Computed values

With scalar-relativistic ωB97M-V, we obtain for a two-atom system of uncharged Al and Cs in free space (head-on approach along the lowest potential curve found, at the stated c.m. energy) (remark: not checked against measurements) an internuclear separation at closest approach for E = 1000 eV of 0.554 angstrom and an internuclear separation at closest approach for E = 3000 eV of 0.3708 angstrom. Calculations on a two-atom system of uncharged Ga and Tl in free space (head-on approach along the lowest potential curve found, at the stated c.m. energy) with scalar-relativistic r²SCAN (remark: not checked against measurements; lacks spin-orbit coupling, which matters here) yield an internuclear separation at closest approach for E = 1 eV of 2.006 angstrom, an internuclear separation at closest approach for E = 3 eV of 1.877 angstrom, an internuclear separation at closest approach for E = 10 eV of 1.662 angstrom, an internuclear separation at closest approach for E = 30 eV of 1.427 angstrom and an internuclear separation at closest approach for E = 100 eV of 1.161 angstrom.